r²SCAN+D3(BJ) run on O3VZn (100) (Pnma, no. 62), 10.2 Å film finished: work function Φ = 4.71 eV
HSE06 hybrid DFT run on NiFe, (110) film, about 10 Å thick ({110} on the underlying cubic axes) finished: work function Φ = 3.83 eV
r2SCAN meta-GGA run on Au6MgZn5 (001) (Immm, no. 71), 13.1 Å film finished: work function Φ = 4.80 eV
r2SCAN meta-GGA run on AlCuNi2 (100) (I4/mmm, no. 139), 7.4 Å film finished: work function Φ = 4.72 eV
HSE06 hybrid DFT run on Ga2LaSr (010) (P2_1/m, no. 11), 8.7 Å film finished: work function Φ = 2.74 eV
optB88-vdW run on N3Ti2V (010) (P2_1/m, no. 11), 8.8 Å film finished: work function Φ = 3.34 eV
EV93 run on Ag5Cu3 (11-20) (R3m, no. 160), 7.0 Å film finished: work function Φ = 3.55 eV
DFT (PBEsol) run on Al6Pd5 (110) (C2/m, no. 12), 11.0 Å film finished: work function Φ = 4.36 eV
HSE12s run on Pd6SnTe2 (I4mm), (100) surface, 6.0 Å film finished: work function Φ = 4.78 eV
DFT (PBEsol) run on AgGaSr2 (110) (P4/mmm, no. 123), 13.5 Å film finished: work function Φ = 2.85 eV
DFT (PBEsol) run on InRh3 (100) (Pmmn, no. 59), 9.0 Å film finished: work function Φ = 4.86 eV
rev-vdW-DF2 run on LaRu (11-20) (P6_3/mmc, no. 194), 9.7 Å film finished: work function Φ = 3.04 eV